Computed values

gaseous CoBr(CO)2, name: bromodicarbonylcobalt
functional: binary-encounter-Bethe (BEB) theory on G0W0 levels//ωB97X-D3(BJ)
remark: not checked against measurements
total electron-impact ionization cross section at the peak: 13.5 Å²
energy of the electron-impact ionisation cross-section maximum: 89 eV

N diffusion along the coincidence interface of Mo(001) with TiN(001), commensurate 8:9 interface supercell, rotated 45°, TiN strained -0.7%/-0.7%
functional: RPBE
remark: the same calculation in r2SCAN missed its lab check; an idealized interface
Q along [010] (formation + migration): 1.21 eV
Q along [-100] (formation + migration): 1.21 eV
activation energy in the easiest direction minus the bulk value: 0.52 eV
Q$_{gb}$,min − Q$_{bulk}$ + E$_{seg}$: -1.28 eV

rutile (TiO$_{2}$), point defect Cu$_{Ti}$, total spin moment of 5 μB in the +2 charge state and 4 μB in the +1 charge state, with a metastable structure in the +1 charge state
functional: hybrid DFT (HSE06)
remark: the same atoms are lower as another defect; depends on the cell's size; from an extrapolated curve; such values missed their lab check
relaxation energy in charge state +2, from the equilibrium geometry of charge state +1: 1.07 eV
Huang–Rhys factor in charge state +2, starting from the geometry of charge state +1: 34

ZrO$_{2}$(-111) (monoclinic phase, bare surface), reaction Zr(SCH3)3* + CH3SH(g) → Zr(SCH3)4* + H* (on O) at a top Zr atom (originally bonded to 6 O), surface unit cell of 1.33 nm²
functional: ωB97M-V//r2SCAN+rVV10
remark: not checked against measurements; a state may be metastable
ΔE$_{uptake}$ of the ligand: -0.91 eV

GeCl4 + (CH3)2NNH2 → GeCl3NHN(CH3)2 + HCl (gas-phase protonolysis)
functional: ωB97X-D3(BJ)
reaction entropy change ΔS at 298 K and a pressure of 1 bar: -10.6 J/(mol K)
reaction zero-point energy change ΔE$_{ZPE}$: -13.1 kJ mol⁻¹

Dy2O3 (dysprosium sesquioxide) (Ia-3), In substitutional on Dy, 8a site, CN = 6 (O), d_avg = 2.28 Å
functional: hybrid DFT (HSE06)
distance between In and its nearest neighbor O in the 0 charge state: 2.21 angstrom
In off-site displacement, q = 0: 0.00 angstrom
distance between In and its nearest neighbor O in the -2 charge state: 2.55 angstrom
In off-site displacement, q = -2: 0.46 angstrom

the reaction Ir(CH2CHCHCH2)(Cp)* → Ir(CH2CHCHCH2)* + (Cp)* on Ir(111) precovered with 7.4 O per nm², 1.61 nm² cell
functional: harmonic transition-state theory on r2SCAN+rVV10//rev-vdW-DF2
remark: the same calculation in rev-vdW-DF2 missed its lab check on clean surfaces' barriers; DFT didn't follow the whole path; may be too fast, as any rise to the separated fragments isn't counted
lg(k$_{fwd}$/s⁻¹) at 200 °C: -1.3
lg(k$_{fwd}$/s⁻¹) at 300 °C: 1.3
lg(k$_{fwd}$/s⁻¹) at 400 °C: 3.2

amorphous SiO$_{2}$ with an amorphous Al$_{2}$O$_{3}$ overlayer, Si atom (bonded to 1 H at 1.48 Å and 3 O at 1.58 to 1.66 Å; bonded to the added H; 0.2 Å into the amorphous Al2O3 from the interface) at an O vacancy with added 2 H (charge 0; 0.8 Å into the amorphous Al2O3 from the interface) in a stack
functional: PBEsol ΔSCF on HSE06 geometries
remark: atoms' shifts narrowly missed their lab check; one small model of the interface; the frozen core made Si's shifts 12% too large in test molecules; includes this model's interface dipole
ΔBE(Si 2p) vs. the interior mean of defect-free amorphous SiO$_{2}$: -0.63 eV
Si 2p initial-state shift with respect to the average binding energy in the interior of the amorphous SiO$_{2}$ without the defect: -0.25 eV
core-hole screening part of the silicon 2p XPS peak shift from the mean position inside the defect-free amorphous SiO$_{2}$ layer: -0.38 eV

Co (P6$_{3}$/mmc), freestanding (11-20) thin film (t = 1.84 nm), 15-layer slab
functional: r2SCAN on rescaled PBEsol geometries
remark: a lower magnetic state may have been missed
highest atom-resolved magnetic moment: 2.03 Bohr magnetons
lowest site magnetic moment (largest moment taken as positive): 1.79 Bohr magnetons
net magnetic moment per 30-atom cell (sum of atomic moments): 54.96 Bohr magnetons

β-Si$_{3}$N$_{4}$(0001) slab terminated by 6.0 NH$_{2}$ and 6.0 NH per square nanometer of surface, Si atom (in H5N2Si; bonded to 2 H and N, and to N of the surface) of the adsorbed product of the step N-SiH2Cl* + N2H4 → N-SiH2(NHNH2)* + HCl (earlier: SiH2Cl2 binds at N-H and loses Cl as HCl), surface coverage 0.67 nm⁻²
functional: r2SCAN+rVV10
remark: the product may have lower forms
bond distance R(Si–H): 1.49 angstrom
bond distance R(Si–N): 1.73 angstrom
Si–N(surf) bond length: 1.70 angstrom
height relative to the topmost heavy atom of the surface before adsorption: 1.6 angstrom

clean Al(100) surface after uptake of 12.6 S atoms/nm², reaction H2S(g) → S(surface) + H2(g), surface unit cell of 1.27 nm²
functional: r2SCAN+rVV10
remark: this method missed its lab check; a rebuilt layer, which a real surface needn't reach
mean reaction energy between zero coverage and this coverage: -1.85 eV

amorphous oxide of In and Ga in the atomic ratio 1:5, In atom (with a share of the trapped electrons; neighbours O at 2.12, 2.13, 2.13 and 2.51 Å; nearest metal Ga at 2.53 Å; 3.01 Å from the defect) at interstitial H (charge -1; as a hydroxyl; nearest metals Ga at 2.2 Å, Ga at 2.4 Å, In at 2.7 Å, In at 3.0 Å and Ga at 3.2 Å)
functional: r2SCAN ΔSCF
remark: not checked against measurements; a learned potential made the glass; metals trap two of the electrons, and in HSE06 such forms are almost never as stable as charge +1; includes a lasting rearrangement of the glass; without the cell's charged background, about 0.2 eV higher per unit of positive charge
core-electron binding energy shift ΔCEBE of In 3d from the In mean in the defect-free film: -0.07 eV